DFT results

formula  method  remark  result
the reaction BHOC(CF3)(CHC(CF3)(O))* → BOC(CF3)(CHC(CF3)(O))* + H* on Ru(0001)  rev-vdW-DF2  -  B-H distance in the transition state (breaking bond) 1.81 Å; magnitude of the transition state's imaginary frequency (rigid slab) 256 cm-1; net Bader charge on the adsorbate in the transition state -1.01 e; zero-point correction to the forward barrier -0.07 eV
the reaction BHI* → BI* + H* on Mo(321)  rev-vdW-DF2  a lower path, on which other bonds change too, may exist; further bonds break past the saddle  B-H distance in the transition state (breaking bond) 1.94 Å; magnitude of the transition state's imaginary frequency (rigid slab) 854 cm-1; net Bader charge on the adsorbate in the transition state -0.87 e; zero-point correction to the forward barrier -0.09 eV
decomposition of surface-bound BHCl to surface-bound BCl and hydrogen adatom on Co(0001)  rev-vdW-DF2  -  B-H distance in the transition state (breaking bond) 1.77 Å; magnitude of the transition state's imaginary frequency (rigid slab) 503 cm-1; net Bader charge on the adsorbate in the transition state -0.19 e; zero-point correction to the forward barrier -0.07 eV
BHOC(CH₃)(CHC(CH₃)(O))* → BOC(CH₃)(CHC(CH₃)(O))* + H* on Rh(111)  rev-vdW-DF2  -  B-H distance in the transition state (breaking bond) 1.84 Å; magnitude of the transition state's imaginary frequency (rigid slab) 283 cm-1; net Bader charge on the adsorbate in the transition state -0.18 e